crystal & space group & method & density of states within about 0.2 eV of the Fermi level [states/eV per atom] & mean Fermi velocity [10⁵ m/s] \\
\hline
Nb2Zn & I4/mmm & DFT-HSE06 & 0.651 & 3.726 \\